Calculated properties

According to r²SCAN, orthorhombic Ti3MoIr2 (Cmmm) (-1% (001) biaxial strain) has an electronic DOS in a window of about ±0.2 eV centered on the Fermi energy of 0.401 states/eV per atom, an E_strain of 3.496 meV per atom and a mean biaxial stress (tension positive) of -3.452 GPa.
According to PBEsol, rhombohedral ZnAlPSe (R3m) has a Θ_D (elastic) of 368.7 K.
At the LDA level, hexagonal RbBrF2 (P63/mmc) (+2% equibiaxial strain in (0001), other strain components zero) shows an E_strain of 2.743 meV per atom and a mean biaxial stress (tension positive) of 0.851 GPa.
According to mBJ, wurtzite gallium mononitride (P63mc) (+2% (10-10) biaxial strain) has a calculated minimum direct energy gap of 2.803 eV. In experiments on unstrained GaN (hexagonal, P63mc), the band gap is 3.4 eV.
According to PBEsol, CdYSn2 (P4/mmm) has a lowest Γ-point phonon frequency excluding acoustic modes (imaginary reported as negative) of 81.87 1/cm.
According to r²SCAN, hexagonal AuGaO2 (P63/mmc) has a formation enthalpy of -1.33 eV/atom.
According to LDA, cubic La3ScO (Pm-3m) has a lowest Γ-point phonon frequency excluding acoustic modes (imaginary reported as negative) of 80.89 1/cm.
According to OFR2, Li2Zn (Cmcm) has a formation enthalpy of -0.12 eV/atom.
At the PBEsol level, orthorhombic Sr4SbCl5 (Immm) (remark: without LO-TO splitting) shows a highest Γ-point phonon frequency of 196 1/cm.
At the LDA level, hexagonal TiGaB (P-6m2) (-0.5% (0001) biaxial strain) (remark: without LO-TO splitting) shows a highest Γ-point phonon frequency of 669 1/cm.
At the PET-MAD-S 1.6 (machine-learned potential) level, trigonal InBAl6N8 (P3m1) shows a lowest Γ-point phonon frequency excluding acoustic modes (imaginary reported as negative) of 63.97 1/cm.
At the DD-RSH-CAM level, Rb2BaCd2O4 (C2/m) shows a calculated energy gap of 4.15 eV.
According to HSE06, tetragonal sodium bismuth tetrafluoride (I41/amd) has a lowest Γ-point phonon frequency excluding acoustic modes (imaginary reported as negative) of -43.74 1/cm.
According to HSE06, cubic TaFeIrAl (F-43m) has an electronic DOS in a window of about ±0.2 eV centered on the Fermi energy of 0.223 states/eV per atom, a spin polarisation in the vicinity of the Fermi level of 91.26 % and a maximum atom-resolved spin moment of 1.651 μB.
According to HSE06+D3, F (R-3m) (at 4.5 GPa) has a calculated energy gap of 5.52 eV.
According to HSEsol, cubic InAuSn (F-43m) has a calculated energy gap of 0.00 eV.
According to BLYP, LaNi3ZnAl (P2/m) has a formation enthalpy of -0.47 eV/atom.
According to rVV10, ZrTe2 (R-3m) (at 1.5 GPa) has a cell volume per atom of 30.9 Å^3/atom.
According to mBEEF, ReFe2Ni (P4/mmm) (at 2.5 GPa) has a net spin moment of 0.63 μ_B/atom.
According to r²SCAN, orthorhombic CsAuZnTe2 (Cmme) has a hole effective mass m_h* harmonically averaged over directions of 0.568 m₀ and a largest normal-mode wavenumber at the simulation cell's Brillouin-zone center of 189.8 1/cm.
At the r²SCAN level, ScAg3As2O8 (C2/m) (+2% uniaxial strain along [010]) (remark: doubtful: two programs disagree under PBEsol) shows a calculated energy gap of 1.46 eV.
According to r²SCAN+D3(BJ), HfSeH2 (R-3m) (-3% biaxial strain in the (0001) plane) has a cell volume per atom of 12.1 Å^3/atom.
According to DD-RSH-CAM, trigonal TiSi3C4 (P3m1) (uniaxial [0001] strain of +2.4%, laterally clamped) has a calculated energy gap of 1.46 eV.
At the PBEsol level, tetragonal YTiGe (P4/nmm) shows an electronic DOS in a window of about ±0.2 eV centered on the Fermi energy of 1.071 states/eV per atom.